DFT results

Within r2SCAN+rVV10, the band of the rock of CH3 bonded to C (mixed with the C-C stretch of CH3 bonded to C; rock of CH3 bonded to N; the 4th highest in wavenumber of 4 such; 2 modes per cell) at the reacting site after the step Si-H* + Hf(NEtMe)4 → Si-Hf(NEtMe)3* + HNEtMe on Si(100)-(2×1) with the dangling bond of each dimer atom saturated by H (in-plane cell area of 1.2 nm²) (remark: the product may have lower forms) is found to have a relative contribution of the named vibration to the band of 22 %.
Within r2SCAN+rVV10, the band of the rock of CH3 bonded to Si (mixed with the antisymmetric Si-C stretch of CH3 bonded to Si; skeletal bend at Si bonded to three C and O; the 2nd highest in wavenumber of 3 such; 8 modes per cell) on TMS-functionalized SiO2(101) (α-cristobalite, 2.4 OTMS and 2.4 OH per nm²) (in-plane cell area of 1.6 nm²) (remark: one of several forms of this termination) is found to have a relative contribution of the named vibration to the band of 61 %.
The band of the bend of OH bonded to Hf (one mode per cell) at the reacting site before the step OH* + EtSH → SEt* + H2O on hydroxylated monoclinic HfO2(-111) with terminal and bridging OH densities of 2.3 and 2.3 nm⁻² respectively (in-plane cell area of 1.3 nm²) was studied in r2SCAN+rVV10, where its relative contribution of the named vibration to the band equals 78 %.
The band of the skeletal bend at CH bonded to two C (mixed with the skeletal bend at C bonded to three C; one mode per cell) at the reacting site after the step O-H* + Hf(MeCp)2Me(OMe) → O-Hf(MeCp)2(OMe)* + CH4 on hydroxylated α-Al2O3(0001) surface with 15.3 bridging OH groups per nm² (in-plane cell area of 1.4 nm²) was studied in r2SCAN+rVV10 (remark: the product may have lower forms), where its relative contribution of the named vibration to the band equals 50 %.
The band of the umbrella of CH3 bonded to N (mixed with the antisymmetric deformation of CH3 bonded to N; 4 modes per cell) at the reacting site after the step N-H* + SiMe2(NMe2)2 → N-SiMe(NMe2)2* + CH4 on β-Si3N4(0001) with 6.0 NH2 and 6.0 NH per nm² (1.5 nm² cell) was studied in r2SCAN+rVV10 (remark: the product may have lower forms), where its relative contribution of the named vibration to the band equals 71 %.